Computed values

Q: What does DFT (PBEsol) give for NaTlSe2 [I-4m2] (remark: doubtful)?
A: The mean Fermi velocity is 8.699 10⁵ m/s.